First-principles data

| formula | system | theory | remark | net Bader charge on the adsorbate [e] | vacuum level shift on adsorption [eV] |
|---|---|---|---|---|---|
| AlMe3 adsorbed on bare monoclinic HfO2(001) | molecular adsorption, coverage 0.95 nm⁻² | r2SCAN+rVV10 | the surface is metastable, as it has a lower form; at best metastable, as a reacted form is lower in r2SCAN+rVV10 | 0.15 | -0.05 |